DFT results

r2SCAN+U gives C3Na4NpO11 (No. 9) a sizes of spin moments (with spin-orbit coupling, Np) of 0.81 μB and a net spin moment (with spin-orbit coupling) of 0.95 μB per formula unit.
r2SCAN+rVV10 predicts that CeLi3Sc2Te6 (No. 12) has a sizes of spin moments (with spin-orbit coupling, Ce) of 1.03 μB.
DFT-r2SCAN gives Ac2O6RhZn (No. 14) a sizes of spin moments (with spin-orbit coupling, Rh) of 0.51 μB.
DFT-r2SCAN gives Ta4WS8 (P63/mmc) a sizes of spin moments (with spin-orbit coupling, W) of 1.11 μB.